compound	symmetry	method	shear modulus (Hill average) [GPa]	Young's modulus (Hill average) [GPa]	elastic constant C11 [GPa]	elastic constant C12 [GPa]	elastic constant C13 [GPa]	elastic constant C33 [GPa]
Cd₂Zn₄S₅Se	R3m, #160	PET-MAD-S 1.6 (machine-learned potential)	24.96	66.49	99.32	49.15	43.34	124.7
Zr₄SiC₂S	P6̄m2, #187	PET-OMat-S (machine-learned potential)	91.91	229.2	255.7	87.36	103.4	261.6